DFT results

Cr$_{2}$Te$_{2}$BrCl (Pmm2) | r2SCAN+rVV10 | average net Bader charge per Cr atom: 1.18 e | average net Bader charge per Te atom: -0.56 e | average net Bader charge per Br atom: -0.57 e | average net Bader charge per Cl atom: -0.66 e
C$_{15}$H$_{11}$ClO$_{2}$ (P2$_{1}$) | r2SCAN+rVV10 | mean C Bader volume: 10.0 Å^3 | mean H Bader volume: 6.3 Å^3 | mean O Bader volume: 16.2 Å^3 | mean Cl Bader volume: 31.1 Å^3
La8MgAg2 (C2/m) | DFT (r2SCAN) | resistivity–mean free path product along the worst axis: 28.2 ×10⁻¹⁶ Ω m²
Na$_{6}$CdBr$_{2}$Cl$_{6}$ (Fm$\bar{3}$m) | hybrid DFT (HSE06) | theoretical band gap: 5.57 eV
intermetallic Ag$_{2}$Au$_{9}$Sn (P4/mmm) | DFT (r2SCAN) | average net Bader charge per Ag atom: 0.30 e | average net Bader charge per Au atom: -0.16 e | average net Bader charge per Sn atom: 0.84 e
rock-salt ScAs (Fm$\bar{3}$m) | DFT (r2SCAN) | volume-normalised absorption cross-section of a small spherical particle in water over 400–700 nm: 12 μm²/μm³ | volume-normalised absorption cross-section of a small spherical particle in water over 700–1350 nm: 3.6 μm²/μm³
ScZr2Ga6 (P6/mmm) | DFT (r2SCAN) (remark: metallic, and in good metals electrons carry most of the heat) | bulk/shear modulus ratio: 1.61 | longitudinal sound velocity v$_{L}$: 5.38 km s⁻¹ | v$_{t}$: 3.13 km s⁻¹ | v$_{m}$: 3.48 km s⁻¹ | Debye temperature θ$_{D}$: 396 K | κ$_{min}$: 0.95 W/(m K)
CsYGeS$_{3}$ (P2$_{1}$/m) | r2SCAN+rVV10 | convex hull distance ΔE$_{hull}$: 48 meV/atom | atomisation energy per atom: 4.63 eV per atom | crystal density: 3.70 g/cm^3
Pd3AgZn12 (P4/mmm) | DFT (r2SCAN) | resistivity–mean free path product along the worst axis: 9.44 ×10⁻¹⁶ Ω m²
NaHg2O2I (P6222) | DFT (r2SCAN) | O quadrupolar coupling constant C$_{Q}$ (absolute value): 8.01 MHz | max. NQR freq. (O): 2.25 MHz | V$_{zz}$ at the I nucleus: 7.25 ×10²¹ V/m² | quadrupole asymmetry parameter for iodine: 0.59 | I quadrupolar coupling constant C$_{Q}$ (absolute value): 121 MHz | max. NQR freq. (I): 34.2 MHz
Au3AlBi2 (Pm) | hybrid DFT (HSE06) | theoretical band gap in the presence of spin-orbit coupling: 0.00 eV
silver selenide AgSe$_{2}$ (Pa$\bar{3}$) | DFT (r2SCAN) | 4d orbital population per Ag atom (occupied states): 9.7 | band center ε_4d − E$_{F}$ of occupied Ag states: -4.17 eV | 4p orbital population per Se atom (occupied states): 4.4 | band center ε_4p − E$_{F}$ of occupied Se states: -3.44 eV
C$_{6}$H$_{10}$N$_{3}$O$_{6}$PZn (P$\bar{1}$) | r2SCAN+rVV10 shifted to the HSE06 gap | refractive index n at 40° from [010] (λ = 589 nm): 1.58 | refractive index at 589 nm at 49° to the c axis: 1.68 | refractive index at 589 nm in a direction 34° from the a axis: 1.72
barium platinum tin antimonide Ba$_{2}$Pt$_{6}$SnSb (C2/m) | DFT (r2SCAN) | resistivity–mean free path product along the worst axis: 45.9 ×10⁻¹⁶ Ω m²
GeSi$_{7}$ (P$\bar{4}$3m) | DFT (r2SCAN) | modulus of elasticity in shear: 67.3 GPa | tensile modulus: 163 GPa | Poisson ratio: 0.21 | crystal density: 2.73 g/cm^3 | modulus of hydrostatic compression: 93.9 GPa | elastic anisotropy (universal index): 0.24
thallium uranium molybdenum oxide Tl$_{2}$U$_{3}$MoO$_{12}$ (C2/m) | hybrid DFT (HSE06) | theoretical E$_{g}$^dir: 1.33 eV